Computed values

Q: What does r²SCAN give for a lead-for-germanium substitution in GeSi3 (space group P-4m2, #115) (chemically ordered alloy)?
A: The distance from the Pb atom to its nearest neighbour, Si (charge 0) is 2.56 Å and the displacement of the Pb atom from the lattice site (charge 0) is 0.01 Å.